Calculated properties

crystal, space group, theory, remark, energy of mixing from Ti3Sn and Zr3Sn in the Pm-3m structure [meV/atom]
Zr₂TiSn, "P4/mmm, tetragonal", HISS, doubtful: the cell and its end members may not have kept one structure, 22.77